{"compound": "interfacial Ta in coherently matched Rh(111)/Ru(0001)", "system": "lowest-energy site, 1 solute per 0.75 nm², 1:1 coincidence of surface cells, 0° rotation, Ru strained -0.6% and -0.6%", "method": "r2SCAN", "remark": "an idealized interface, with no sites tried inside the Ru", "shortest Ta-Rh distance from the solute [Å]": 2.68, "Bader charge of the Ta solute [e]": 1.60, "Voronoi volume of the Ta solute [Å³]": 13.8}